Calculated properties

When TiRuSi [I4mm] is calculated with DFT (PBEsol), the phonon contribution to the basal-plane electrical resistivity at room temperature is 68.93 μΩ cm, the phonon contribution to the c-axis resistivity at room temperature is 59.84 μΩ cm, the λ_ep is 0.490 and the average distance an electron travels between collisions at room temperature is 2.826 nm.

When Ti4AuIn3 [P4/mmm] is calculated with r2SCAN meta-GGA, the phonon contribution to the basal-plane electrical resistivity at room temperature is 25.03 μΩ cm, the phonon contribution to the c-axis resistivity at room temperature is 54.24 μΩ cm and the average distance an electron travels between collisions at room temperature is 5.239 nm.

We ran r2SCAN meta-GGA on CoCuAl2 [P4/mmm] and found that its phonon contribution to the basal-plane electrical resistivity at room temperature is 11.61 μΩ cm, its phonon contribution to the c-axis resistivity at room temperature is 18.22 μΩ cm, its λ_ep is 0.354 and its average distance an electron travels between collisions at room temperature is 8.863 nm.

We ran DFT (PBEsol) on TaZrCN [P6_3mc] (lattice fixed to that of TaNbCN) and found that its phonon contribution to the basal-plane electrical resistivity at room temperature is 16.46 μΩ cm, its phonon contribution to the c-axis resistivity at room temperature is 48.53 μΩ cm, its λ_ep is 0.360 and its average distance an electron travels between collisions at room temperature is 8.876 nm.